DFT results

## cubic Sr$_6$N$_2$BiAs [Fm$\bar{3}$m]
mBJ results
electron effective mass: 0.30 m_e

## orthorhombic Bi2Se3 [Pnma]
GGA-PBEsol results
electron effective mass: 0.19 m_e
experimental value: Bi2Se3 (R-3m): electron mass 0.16 m_e (density-of-states, from transport, extrapolated to band edge)

## orthorhombic Li$_5$PS$_4$Cl$_2$ [Amm2], -4.5% [010] uniaxial strain
GGA-PBEsol results
electron effective mass: 1.20 m_e

## hexagonal ZrS$_2$ (zirconium(IV) sulfide) [P6$_3$mc]
r2SCAN+rVV10 results
electron effective mass: 0.71 m_e

## rhombohedral CH$_6$BF$_4$N$_3$ [R3m]
r2SCAN+D3(BJ) results
electron effective mass: 2.31 m_e

## monoclinic Bi$_6$S$_2$Se$_2$Te$_5$ [C2/m]
r2SCAN+D3(BJ) results
electron effective mass: 0.15 m_e

## Hf3Pt2NiSi3 [P3m1]
r2SCAN meta-GGA results
electron effective mass: 1.04 m_e

## tetragonal Cs$_2$TiCl$_4$IBr [I4mm]
BEEF-vdW results
remark: doubtful
electron effective mass: 2.81 m_e

## monoclinic ZnAlInS$_2$Te$_2$ [C2]
r2SCAN meta-GGA results
remark: doubtful
electron effective mass: 0.26 m_e

## Bi2SbAsS6Se2 [P1]
GGA-PBEsol results
electron effective mass: 0.85 m_e

## tetragonal CaAl$_2$Te$_4$ [I422], +1% (110) biaxial strain
HSE06 hybrid DFT results
electron effective mass: 0.28 m_e

## ZrS3 [P21/m], -0.75% uniaxial strain along [001]
rev-vdW-DF2 results
electron effective mass: 0.80 m_e

## triclinic InPS$_2$Se$_2$ [P1]
GGA-PBEsol results
remark: doubtful
electron effective mass: 1.13 m_e

## fcc argon [Fm$\bar{3}$m]
r2SCAN+D3(BJ) results
electron effective mass: 0.57 m_e
experimental value: electron mass 0.45 m_e (solid, from Wannier series of methyl iodide impurity, impurity absorption spectra)

## PbTeWO6 [P3]
WC results
electron effective mass: 1.10 m_e

## orthorhombic CdHgZn$_3$Se$_5$ [Imm2]
r2SCAN meta-GGA results
electron effective mass: 0.09 m_e

## K2NaGeOF5 [I4mm], +2.25% biaxial strain in the (110) plane
HSE06 hybrid DFT results
electron effective mass: 0.54 m_e

## tetragonal ZnLuAlTe$_4$ [I$\bar{4}$]
DFT-LDA results
electron effective mass: 0.39 m_e

## Ruddlesden-Popper Sr2SnO4 [I4/mmm], at 3 GPa
mBJ results
electron effective mass: 0.45 m_e

## triclinic C$_{10}$H$_{16}$N$_2$O$_2$ [P$\bar{1}$], P = 1 GPa
rVV10 results
electron effective mass: 2.20 m_e

## trigonal Cd$_3$Zn$_5$S$_6$Te$_2$ [P3m1]
GGA-PBEsol results
remark: doubtful: the gap is so narrow that the bands may be inverted
electron effective mass: 0.10 m_e

## BaHfSb2O8 [C2/m], +1.5% biaxial strain in the (001) plane, other dimensions held
r2SCAN meta-GGA results
electron effective mass: 0.48 m_e

## rock-salt CaO [Fm-3m], -2.4% biaxial strain in the (110) plane
r2SCAN meta-GGA results
electron effective mass: 0.55 m_e
experimental value: unstrained CaO (phase not stated): electron mass 0.5 m_e (700 K, Hall mobility)

## tetragonal calcium titanium oxide [I4/mcm], uniaxial strain ∥ [110]: +1.5%, transverse dimensions constant
r2SCAN+D3(BJ) results
remark: doubtful
electron effective mass: 0.83 m_e